Ti₂NbHfO₈ (C2/m) by GGA-PBEsol -> volume 11.2 Å³/atom
PtSe2, sheet, +3% biaxial strain in its plane by GFN1-xTB (tight binding) (remark: without LO-TO splitting) -> top optical phonon 211 cm-1